Simulation summary

Task: estimate the PBEsol result for TiScB2Cl2 (space group P3m1).
Answer: density 3.51 g/cm³ and N(E_F) 0.31 per eV per atom

Q: What does r2SCAN+rVV10 give for CsBa2SnS4Cl (space group P21/c)?
A: The ΔE_f is -1.87 eV/atom.